Simulation summary

crystal	space group	theory	remark	excess enthalpy over a mechanical mixture of F4̄3m ZnO and F4̄3m CdO [meV/atom]
Cd₃O₄Zn	P4̄3m	SCAN	doubtful: it includes the strain energy of another functional's geometry	11.86